Simulation summary

A Hf atom (bonded to 4 Cl, and to O and N of the surface) of intact adsorbed HfCl4 on aminated monoclinic HfO2(001), with 3.8 bridging NH2 and 3.8 bridging OH per nm² (coverage 0.95 per nm²) was studied in PBEsol ΔSCF on r²SCAN+rVV10 geometries (remark: not checked against measurements; the surface is metastable, as it has a lower form; less sure for a transition metal in a compound), where its Hf 4f7/2 CLS relative to Hf coordinated to 4 Cl in an isolated HfCl₄ molecule equals -2.71 eV.